| compound | symmetry | functional | calculated band gap [eV] |
|---|---|---|---|
| rhombohedral ordered Mg$_{0.8}$Hg$_{0.2}$S | R3m, No. 160 | GW (G0W0@r²SCAN) | 2.60 |